DFT results

Within HSE06 on r2SCAN geometries, an H atom (neighbours Ga at 1.65 Å (which has 3 O), Zn at 1.88 Å (3 O), Zn at 2.14 Å (3 O); nearest O at 2.78 and 2.82 Å) at an O vacancy holding one H (charge +1; as H on metal; the missing O was bonded to 1 Ga and 3 Zn; nearest metals Ga at 1.7 Å, Zn at 2.0 Å, Zn at 2.3 Å, Zn at 2.6 Å and Ga at 3.8 Å) in amorphous InGaZnO4 of low density (4.75 g/cm³) (remark: such values missed their lab check, which had only other elements; a learned potential made the glass) is found to have a quadrupole coupling C_Q of ²H of 0.059 MHz and a field-gradient asymmetry η of 0.53.